Calculated properties

Formula, Case, Functional, Remark, "Fourth transition-state free energy with respect to infinitely separated reactants (silicon–nitrogen bond cleavage, 25 °C) [kJ/mol]", "Relative Gibbs energy of the post-reaction complex (25 °C, separated reactants as zero) [kJ/mol]"
H3PO4-mediated Si–N bond cleavage in the Si(NH2)3-NHSi(OH)3 cluster model of SiN_x in water, "3 additional explicit H₂O, etchant at 1 mol L⁻¹, associative reaction path", LC-ωPBE-D3(BJ)/SMD//B3LYP-D4, this method missed its lab check, -37.4, -52.8